At the PET-OMat-S+D3(BJ) (machine-learned potential) level, YBiO4 (P2/c) (remark: without LO-TO splitting) shows a maximum zone-center phonon frequency (no LO-TO splitting) of 607 1/cm.
According to LAK, LaIrGa3 (Fmm2) has a theoretical electronic band gap of 0.00 eV.
At the LDA level, TiSn2O6 (P-31m) shows a static relative permittivity of 28.2.
According to r²SCAN, LaTaGe (P4/nmm) (on the lattice of LaZrGe) has an average nearest-neighbor distance of 2.942 angstrom and an average nearest-neighbor distance at the 8-coordinate Ta site of 2.929 angstrom.
At the r²SCAN level, K2HgF5 (P4/mmm) shows an average DOS within approximately ±0.2 eV of the Fermi level of 0.618 states/eV per atom.
According to PET-OMat-S (machine-learned potential), BeMgGe2As4 (I-42m) has a minimum optical phonon frequency ω_min at the Γ point (imaginary modes negative) of 84.95 1/cm.
At the PET-OMAD-S (machine-learned potential) level, InGaPAs (Pmm2) shows a G_VRH of 32.09 GPa, an E_VRH of 82.51 GPa, a Hill-averaged Poisson ratio of 0.285, a calculated Vickers hardness (empirical relation) of 4.846 GPa, a polycrystalline longitudinal sound velocity of 4.613 km/s and a polycrystalline transverse sound velocity of 2.527 km/s.
According to HSE, Cs2KAsF6 (Fm-3m) has a D_calc of 4.064 g/cm^3, an average nearest-neighbor distance of 2.360 angstrom, a lattice parameter a of 9.311 angstrom and an average nearest-neighbor distance at the 6-coordinate K site of 2.598 angstrom.